Calculated properties

non-crystalline In–Ga–Zn oxide with [In]:[Ga]:[Zn] = 3:2:1, O atom (neighbours Ga at 2.08 Å (which has 6 O), In at 2.12 Å (6 O), Ga at 2.19 Å (5 O), In at 2.28 Å (6 O); 3.9 Å from the defect) at interstitial H (charge -1; as H on metal; nearest metals Ga at 1.7 Å, Ga at 1.9 Å, Ga at 2.8 Å, Ga at 2.9 Å and In at 3.3 Å) / r2SCAN (remark: such values missed their lab check; a learned potential made the glass; usually not the lowest form at this charge) / C_Q (e²qQ/h) of ¹⁷O: -1.73 MHz / ηQ: 0.82
non-crystalline In–Ga–Zn oxide with [In]:[Ga]:[Zn] = 2:3:1, O atom (bonded to 1 In, 2 Ga and 1 Zn; 2.41 Å from the defect) at an O vacancy with one H 2.1 Å away (charge -1; as H on metal; the missing O was bonded to 1 In and 2 Ga; the metals nearest to the vacant site are Ga at 1.6 Å, Ga at 1.6 Å, In at 2.3 Å, Ga at 3.5 Å and Ga at 3.8 Å) / HSE06 on r2SCAN geometries (remark: such values missed their lab check; a learned potential made the glass; metals trap two of the electrons, and in HSE06 such forms are almost never as stable as charge +1; the sign means little, as η is near 1) / C_Q (e²qQ/h) of ¹⁷O: -1.70 MHz
amorphous indium zinc oxide with an atomic In:Zn ratio of 1:2, O atom (bonded to 2 In and 2 Zn; 3.19 Å from the defect) at an O vacancy holding one H (charge -1; as H on metal; the missing O was bonded to 3 Zn; nearest metals Zn at 1.7 Å, Zn at 1.7 Å, Zn at 2.8 Å, Zn at 3.1 Å and In at 3.1 Å) / LAK on r2SCAN geometries (remark: such values missed their lab check; a learned potential made the glass; it may ionize in a larger cell; metals trap two of the electrons, and in HSE06 such forms are almost never as stable as charge +1; includes a lasting rearrangement of the glass) / C_Q (e²qQ/h) of ¹⁷O: 2.71 MHz
non-crystalline In–Ga–Zn oxide with [In]:[Ga]:[Zn] = 3:1:2, O atom (bonded to 2 In and 1 Zn; 2.80 Å from the defect) at an O vacancy holding one H (charge -1; as H on metal; the missing O was bonded to 1 In and 3 Zn; nearest metals Zn at 1.7 Å, Zn at 1.9 Å, In at 2.0 Å, Zn at 2.1 Å and Zn at 3.3 Å) / LAK on r2SCAN geometries (remark: such values missed their lab check; a learned potential made the glass; it may ionize in a larger cell; metals trap two of the electrons, and in HSE06 such forms are almost never as stable as charge +1) / C_Q (e²qQ/h) of ¹⁷O: 4.70 MHz
amorphous gallium zinc oxide with an atomic Ga:Zn ratio of 2:1, O atom (bonded to 2 Ga and 1 Zn; 2.84 Å from the defect) at an O vacancy with two H 3.4 and 5.8 Å away (charge +2; as one H on metal and a hydroxyl; the missing O was bonded to 2 Ga and 1 Zn; the metals nearest to the vacant site are Ga at 1.7 Å, Ga at 2.0 Å, Zn at 2.2 Å, Ga at 3.3 Å and Zn at 3.4 Å) / HSE06 on r2SCAN geometries (remark: such values missed their lab check; a learned potential made the glass; includes a lasting rearrangement of the glass) / C_Q (e²qQ/h) of ¹⁷O: 6.03 MHz
amorphous InGaZnO4 (cooled at 3 K/ps), O atom (bonded to 1 In and 2 Ga; 3.52 Å from the defect) at an O vacancy (charge +2; the missing O was bonded to 2 Ga and 2 Zn; nearest metals Ga at 2.1 Å, Zn at 2.2 Å, Zn at 2.3 Å, Ga at 2.4 Å and In at 3.4 Å) / r2SCAN (remark: such values missed their lab check; a learned potential made the glass) / C_Q (e²qQ/h) of ¹⁷O: 5.21 MHz / ηQ: 0.52
amorphous indium zinc oxide with an atomic In:Zn ratio of 5:1, O atom (bonded to 4 In; 3.07 Å from the defect) at an O vacancy (charge 0; the missing O was bonded to 4 In; nearest metals In at 1.9 Å, In at 2.3 Å, In at 2.5 Å, In at 2.7 Å and Zn at 3.1 Å) / HSE06 on r2SCAN geometries (remark: such values missed their lab check; a learned potential made the glass; it may ionize in a larger cell) / C_Q (e²qQ/h) of ¹⁷O: 2.89 MHz
amorphous indium gallium oxide with an atomic In:Ga ratio of 3:1, O atom (neighbours Ga at 1.93 Å (which has 4 O), In at 2.20 Å (5 O), In at 2.37 Å (5 O), In at 2.42 Å (6 O); 3.18 Å from the defect) at an O vacancy (charge 0; the missing O was bonded to 2 In and 2 Ga; nearest metals Ga at 1.7 Å, In at 2.3 Å, Ga at 2.4 Å, In at 2.5 Å and Ga at 3.5 Å) / HSE06 on r2SCAN geometries (remark: such values missed their lab check; a learned potential made the glass; the structure isn't a minimum in HSE06; it may ionize in a larger cell) / C_Q (e²qQ/h) of ¹⁷O: 2.92 MHz / ηQ: 0.79
amorphous gallium zinc oxide with an atomic Ga:Zn ratio of 1:5, O atom (bonded to 4 Zn; 3.17 Å from the defect) at an O vacancy (charge 0; the missing O was bonded to 1 Ga and 3 Zn; nearest metals Ga at 1.4 Å, Zn at 1.7 Å, Zn at 2.0 Å, Zn at 2.3 Å and Zn at 3.4 Å) / LAK on r2SCAN geometries (remark: such values missed their lab check; a learned potential made the glass) / C_Q (e²qQ/h) of ¹⁷O: 2.40 MHz
amorphous indium gallium oxide with an atomic In:Ga ratio of 1:2, O atom (bonded to 2 In and 1 Ga at 1.85 to 2.18 Å), defect-free, quenched sample 7 / r2SCAN with semicore states (remark: such values missed their lab check; a learned potential made the glass) / C_Q (e²qQ/h) of ¹⁷O: -2.77 MHz
non-crystalline In–Ga–Zn oxide with [In]:[Ga]:[Zn] = 1:4:1, O atom (bonded to 1 In and 2 Ga at 1.89 to 2.10 Å), defect-free, quenched sample 4 / LAK on r2SCAN geometries (remark: such values missed their lab check; a learned potential made the glass) / C_Q (e²qQ/h) of ¹⁷O: 4.02 MHz
amorphous In-Zn oxide (In:Zn = 1:5), O atom (bonded to 2 In and 2 Zn; 3.89 Å from the defect) at interstitial H (charge -1; as a hydroxyl; nearest metals Zn at 2.4 Å, Zn at 2.6 Å, Zn at 2.7 Å, Zn at 2.9 Å and Zn at 3.0 Å) / LAK on r2SCAN geometries (remark: such values missed their lab check; a learned potential made the glass; it may ionize in a larger cell; metals trap two of the electrons, and in HSE06 such forms are almost never as stable as charge +1) / C_Q (e²qQ/h) of ¹⁷O: 2.50 MHz
amorphous indium zinc oxide with an atomic In:Zn ratio of 2:1, O atom (bonded to 3 In and 1 Zn; 3.94 Å from the defect) at an O vacancy (charge 0; the missing O was bonded to 3 In; nearest metals In at 1.6 Å, In at 2.0 Å, In at 2.4 Å, Zn at 3.1 Å and In at 3.5 Å) / LAK on r2SCAN geometries (remark: such values missed their lab check; a learned potential made the glass) / C_Q (e²qQ/h) of ¹⁷O: 1.63 MHz
amorphous gallium zinc oxide with an atomic Ga:Zn ratio of 1:1, O atom (bonded to 2 Ga and 1 Zn; 3.51 Å from the defect) at interstitial H (charge +1; as a hydroxyl; nearest metals Zn at 2.5 Å, Ga at 2.5 Å, Ga at 2.5 Å, Ga at 2.6 Å and Zn at 2.8 Å) / LAK on r2SCAN geometries (remark: such values missed their lab check; a learned potential made the glass; includes a lasting rearrangement of the glass) / C_Q (e²qQ/h) of ¹⁷O: 4.90 MHz
non-crystalline In–Ga–Zn oxide with [In]:[Ga]:[Zn] = 2:1:2, O atom (bonded to 1 In, 1 Ga and 2 Zn; 3.93 Å from the defect) at interstitial H (charge +1; as a hydroxyl; nearest metals Zn at 2.5 Å, Ga at 2.5 Å, Zn at 2.5 Å, In at 2.7 Å and In at 2.7 Å) / HSE06 on r2SCAN geometries (remark: such values missed their lab check; a learned potential made the glass; includes a lasting rearrangement of the glass) / C_Q (e²qQ/h) of ¹⁷O: 3.25 MHz
In₂O₃ in the amorphous state, O atom (bonded to 3 In; 3.60 Å from the defect) at interstitial H (charge +1; as a hydroxyl; nearest metals In at 2.4 Å, In at 2.7 Å, In at 2.8 Å, In at 2.9 Å and In at 3.7 Å) / r2SCAN (remark: such values missed their lab check; a learned potential made the glass) / C_Q (e²qQ/h) of ¹⁷O: 6.35 MHz / ηQ: 0.19
amorphous indium gallium oxide with an atomic In:Ga ratio of 1:5, O atom (bonded to 1 In and 2 Ga at 1.84 to 2.18 Å), defect-free, quenched sample 3 / LAK on r2SCAN geometries (remark: such values missed their lab check; a learned potential made the glass) / C_Q (e²qQ/h) of ¹⁷O: -5.34 MHz
amorphous indium gallium oxide with an atomic In:Ga ratio of 2:1, O atom (bonded to 3 In and 1 Ga; to 2 In and 1 Ga without the defect; 2.67 Å from the defect) at interstitial H (charge -1; as a hydroxyl; nearest metals Ga at 2.5 Å, In at 2.5 Å, In at 2.9 Å, In at 2.9 Å and Ga at 2.9 Å) / r2SCAN (remark: such values missed their lab check; a learned potential made the glass; metals trap two of the electrons, and in HSE06 such forms are almost never as stable as charge +1; includes a lasting rearrangement of the glass) / C_Q (e²qQ/h) of ¹⁷O: -1.56 MHz / ηQ: 0.87
amorphous Ga-Zn oxide (Ga:Zn = 5:1), O atom (of a hydroxyl; neighbours Ga at 1.86 Å (which has 4 O), Ga at 1.89 Å (4 O); H at 1.001 Å; 1.0 Å from the defect) at an O vacancy holding two H (charge +2; as one H on metal and a hydroxyl; the missing O was bonded to 3 Ga; nearest metals Ga at 1.6 Å, Ga at 2.6 Å, Ga at 3.0 Å, Ga at 3.3 Å and Ga at 3.3 Å) / HSE06 on r2SCAN geometries (remark: such values missed their lab check; a learned potential made the glass) / C_Q (e²qQ/h) of ¹⁷O: 5.42 MHz / ηQ: 0.52
non-crystalline In–Ga–Zn oxide with [In]:[Ga]:[Zn] = 3:1:1, O atom (bonded to 2 In, 1 Ga and 1 Zn; 3.04 Å from the defect) at an O vacancy holding one H (charge -1; as H on metal; the missing O was bonded to 2 In and 2 Zn; nearest metals Zn at 1.7 Å, Zn at 1.9 Å, In at 2.4 Å, Zn at 2.5 Å and Ga at 3.2 Å) / r2SCAN (remark: such values missed their lab check; a learned potential made the glass; it may ionize in a larger cell; metals trap two of the electrons, and in HSE06 such forms are almost never as stable as charge +1; includes a lasting rearrangement of the glass) / C_Q (e²qQ/h) of ¹⁷O: 1.92 MHz / ηQ: 0.83
non-crystalline In–Ga–Zn oxide with [In]:[Ga]:[Zn] = 10:1:1, O atom (bonded to 3 In; 3.65 Å from the defect) at an O vacancy with one H 2.6 Å away (charge -1; as H on metal; the missing O was bonded to 3 In; the metals nearest to the vacant site are In at 1.9 Å, In at 2.2 Å, In at 2.3 Å, In at 2.9 Å and Zn at 3.2 Å) / LAK on r2SCAN geometries (remark: such values missed their lab check; a learned potential made the glass; it may ionize in a larger cell; metals trap two of the electrons, and in HSE06 such forms are almost never as stable as charge +1) / C_Q (e²qQ/h) of ¹⁷O: 3.25 MHz
amorphous In-Ga-Zn oxide (In:Ga:Zn = 1:1:2), O atom (bonded to 2 Ga and 1 Zn; 2.54 Å from the defect) at interstitial H (charge -1; as H on metal; nearest metals Ga at 1.7 Å, In at 1.9 Å, Zn at 2.8 Å, Zn at 2.9 Å and Zn at 3.2 Å) / HSE06 on r2SCAN geometries (remark: such values missed their lab check; a learned potential made the glass; usually not the lowest form at this charge) / C_Q (e²qQ/h) of ¹⁷O: 5.40 MHz
non-crystalline In–Ga–Zn oxide with [In]:[Ga]:[Zn] = 5:1:3, O atom (bonded to 3 In and 1 Zn; 3.09 Å from the defect) at an O vacancy (charge 0; the missing O was bonded to 3 In and 1 Zn; nearest metals Zn at 1.7 Å, In at 2.0 Å, In at 2.2 Å, In at 2.8 Å and Zn at 3.0 Å) / r2SCAN (remark: such values missed their lab check; a learned potential made the glass; it may ionize in a larger cell) / C_Q (e²qQ/h) of ¹⁷O: 2.27 MHz / ηQ: 0.41
non-crystalline In–Ga–Zn oxide with [In]:[Ga]:[Zn] = 1:3:6, O atom (bonded to 1 Ga and 2 Zn at 1.85 to 1.92 Å) (the higher in coupling of 2 such), defect-free, quenched sample 6 / LAK on r2SCAN geometries (remark: such values missed their lab check; a learned potential made the glass) / C_Q (e²qQ/h) of ¹⁷O: 5.19 MHz